Calculated properties

crystal  space group  theory  remark  result
Mg2In  I4/mmm  GGA-PBEsol  -  elastic stiffness constant C33 66.72 GPa; elastic stiffness constant C44 16.73 GPa; direction-averaged ωp 8.768 eV; basal-plane Drude plasma energy ħω_p 9.022 eV; free-carrier plasma energy in the c direction 8.234 eV; direction-averaged ρλ 8.500 10⁻¹⁶ Ω m²
La2BaO2  I4/mmm  BLYP  doubtful: it relaxed to a cell whose proportions differ from the given one's by over 8%  D(E) averaged from about 0.2 eV below to about 0.2 eV above EF 1.134 states/eV per atom; modulus of rigidity (Hill average) 12.52 GPa; modulus of elasticity (Hill average) 32.13 GPa; elastic stiffness constant C11 64.04 GPa; elastic stiffness constant C12 7.57 GPa; elastic stiffness constant C13 16.12 GPa